DFT results

Compound	Space group	Case	Method	Remark	Result
zinc-blende GaP	F-43m	O on P's site next to S on P's site, charge +1, spin 1/2, about Cs symmetry, nucleus: Ga with 4 P at 2.35 to 2.36 Å, 3.93 Å from the atom with the most spin, mean of 2 alike	r2SCAN on HSE06 geometries	this charge is never the stable one; the isotropic part lacks core polarization; in a test radical the isotropic part was over 25% off the all-electron value	Fermi contact term for ⁶⁹Ga 81.7 MHz; dipolar hyperfine coupling T(⁶⁹Ga) (A∥ = A_iso + 2T) 5.66 MHz
W-site Be in amorphous W2C	-	site average	RPBE on r2SCAN geometries	not checked against measurements; a learned potential made the glass; some hops differ from the host atom's; sites were chosen for an easy hop of the host's atom	E_bind to an adjacent W vacancy (> 0 for attraction) -0.24 eV; difference in vacancy-mediated diffusion activation energy from W self-diffusion, taken as barrier difference less vacancy binding energy -0.23 eV
(000-1) face of 4H-SiC terminated by hydrogen	-	reaction Cl(g) + H* → HCl(g) (abstraction by a radical) at a surface C atom, periodic cell with a 0.98 nm² cross section	HSE06-D3(BJ)//r2SCAN+rVV10	r2SCAN+rVV10 missed its lab check on barriers; a state is metallic, and so sensitive to the k-mesh; its electronic state is in doubt; no saddle was found; the surface has already gained unpaired spins	E(TS) − E(adsorbed reactants) 0.59 eV
rock-salt MgO	-	B substitutional on Mg complexed with an Al substitutional on Mg (B_{Mg}–Al_{Mg}), charge-state-specific ground-state geometry	DFT-HSE06	not checked against measurements	lowest principal elastic dipole moment at charge +2 and EF = Ev (positive sign: defect expands the lattice) -3.7 eV; intermediate principal double-force moment of the defect (elastic dipole, positive = expansive), charge +2, Fermi level at the top of the valence band -1.1 eV; maximum principal elastic dipole, charge +2, EF − E_VBM = 0 (positive for expansion) 4.7 eV
monoclinic ZrO2	P21/c, no. 14	Sc substitutional on Zr (Sc_{Zr}), charge 0, spin 1/2, about C1 symmetry, nucleus: Zr with 7 O at 2.05 to 2.26 Å, 2.26 Å from the atom with the most spin	DFT-HSE06	a lower, rearranged state exists; the isotropic part is numerically unsure by about 3 MHz; the isotropic part lacks core polarization	⁹¹Zr isotropic hyperfine coupling constant 8.44 MHz
pristine (001) facet of C54-type TiSi2	-	surface Ti atom (bonded to H and 8 Si, and to C and Zn of the adsorbate; 0.1 Å above the adsorbate-free surface's top heavy atom; one of 2 alike) beside intact adsorbed ZnMe2, adsorbed at a surface density of 0.64 × 10¹⁴ per cm²	PBEsol ΔSCF on r2SCAN+rVV10 geometries	its lab check passed, but had no case like this; the thin slab distorts; the surface is metastable, as it has a lower form; its calibration, in a metal, may not carry over	Ti 2p3/2 core-level binding energy relative to EF (calibrated against one experimental peak) 454.04 eV
surface step CHCHCCH* + O* → CHCCHC* + OH* on the (100) face of iridium	-	-	rev-vdW-DF2	this method missed its lab check	Ea relative to separately adsorbed reactants 1.01 eV
indium gallium oxide (amorphous, 2 In per 1 Ga)	-	In atom (bonded to 6 O; 3.78 Å from the defect) at an O vacancy holding one H (charge -1; as H on metal; the missing O was bonded to 1 In and 2 Ga; nearest metals Ga at 1.7 Å, Ga at 1.9 Å, In at 1.9 Å, In at 3.2 Å and In at 3.3 Å)	DFT-r2SCAN	not checked against measurements; a learned potential made the glass; it may ionize in a larger cell; metals trap two of the electrons, and in HSE06 such forms are almost never as stable as charge +1; without the cell's charged background, about 0.2 eV higher per unit of positive charge; with the core hole its sign may differ	In 1s binding energy shift without final-state effects, relative to the In average in the defect-free film 0.16 eV; ΔEB(In 1s, initial state) with respect to the same site in the defect-free cell 0.07 eV